Ni4Zn3Sn (space group Pmmn) / r²SCAN / net spin moment: 0.00 Bohr magnetons per atom
Co5 Si1 (space group P4/mmm, tetragonal) / r²SCAN / net spin moment: 1.23 Bohr magnetons per atom
Ge4 Mg1 Te2 (space group R-3m, rhombohedral) / r²SCAN+rVV10 / net spin moment: 0.00 Bohr magnetons per atom
O4 Sn1 W1 (space group C2/c, monoclinic) / HSE06 / net spin moment: 0.00 Bohr magnetons per atom
Ce6 N8 Ta1 (space group Fm-3m, cubic) / r²SCAN / net spin moment: 0.28 Bohr magnetons per atom
Co1 Cu1 N32 Ni14 Th16 (space group I4/m, tetragonal) / r²SCAN (remark: the magnetic order is undecided) / net spin moment: 0.04 Bohr magnetons per atom
BaCaY2F10 (space group I4/mmm) / r²SCAN+rVV10 / net spin moment: 0.00 Bohr magnetons per atom
Dy4 O5 S1 (space group P-3m1, trigonal) / r²SCAN (remark: 4f moments left out) / net spin moment: 0.00 Bohr magnetons per atom
O2 Zn1 (space group Pa-3, cubic) / PBEsol / net spin moment: 0.00 Bohr magnetons per atom
Al2 Ir1 Mg1 (space group P4/mmm, tetragonal) / r²SCAN+rVV10 / net spin moment: 0.00 Bohr magnetons per atom
Mn6ZnB6 (space group Cmmm) / PBEsol (remark: the magnetic order is undecided) / net spin moment: 0.00 Bohr magnetons per atom
Mo6Cu3Zn2Al13 (space group Pmmm) / r²SCAN / net spin moment: 0.00 Bohr magnetons per atom